Calculated properties

| Compound | Symmetry | Case | Theory | Result |
|---|---|---|---|---|
| Y2MnZrS6 | R3 | -1.6% biaxial strain in the (10-10) plane | r2SCAN | net magnetization 0.50 μB/atom |
| Ga8P7Sb | I-42m | -1.6% biaxial strain parallel to (001) | r2SCAN | atomic volume 20.8 Å3/atom |
| MnNi3Cu3 | I4mm | - | MACE-MPA-0 (machine-learned potential) | incompressibility 153 GPa |
| Al5NiMn4 | P4/mmm | +1% biaxial strain parallel to (100) | PBEsol+DMFT | max. long-lived d moment (PM state) 2.613 μ_B; largest instantaneous d-electron local moment 3.008 μ_B |
| Ca2GaTe4 | P21/m | on the lattice of Ba2GaTe4 | r2SCAN | electronic density of states near the Fermi level (within about 0.4 eV) 0.090 states/eV per atom |
| C18H12Br4 | P-1 | at p = 6 GPa | HSE06+D3(BJ) | atomic volume 9.7 Å3/atom |
| SrPb2SnTe3S | Pm | on the lattice of CaPb2SnTe3S | r2SCAN | harmonic average of the effective mass of holes over crystal directions 0.131 m₀ |
| RuO2 | P42/mnm | +1% biaxial strain in the (110) plane | WC | electronic density of states near the Fermi level (within about 0.2 eV) 0.594 states/eV per atom |